formula; symmetry; theory; computed Eg [eV]
Au2NaTe2Tl; P-3m1; TM; 0.00